{"formula": "YAlWO6", "sg": "P312", "xc": "r2SCAN", "Fröhlich coupling constant for electrons": 3.15, "large-polaron binding energy E_p (electrons) [meV]": 240.1, "hole Fröhlich coupling constant α": 4.49, "large hole polaron binding energy [meV]": 356.4, "high-frequency dielectric constant ε_∞ used in the polaron model": 4.17, "static dielectric constant ε_0 in the Fröhlich polaron model": 22.6}